According to PET-OMat-S (machine-learned potential), AgRhS2 [R-3m] has an E_form of -0.37 eV/atom.

According to r2SCAN+D3(BJ), YBi3O2S4 [Cm] (remark: doubtful: it includes the strain energy of another functional's geometry) has an enthalpy of mixing ΔH_mix from the Ibam end members Bi2OS2 and Y2OS2 of 5.487 meV atom⁻¹.

At the DFT-LDA level, dihafnium sulfide (Hf2S) [P63/mmc] shows a V/N of 18.4 A^3/atom.

At the TPSS level, MnRh2Al3 [P4/mmm] (+2% equibiaxial strain in (110)) shows a total magnetic moment per atom of 0.41 Bohr magnetons per atom.